Computed values

| compound | space group | system | method | result |
|---|---|---|---|---|
| Sr2RhSbO6 | P21/c | Si on Sb's site, in the growth that favours it most | r2SCAN with HSE06 band edges | ΔE$_{f}$(q = 0) with the Fermi energy at the VBM 3.82 eV; ΔE$_{f}$(q = -1) with the Fermi energy at the VBM 3.94 eV |
| ZrGe$_{2}$O$_{6}$ (100) | C2/c | O-terminated, with Ge, O and O beneath, from the bulk band edges | HSE | ionization potential (IP) 9.49 eV |